DFT results

With PET-MAD-S 1.6 (machine-learned potential), we obtain for TiSnSr₂O₆ (I4/m) a volume of 12.6 Å3/atom.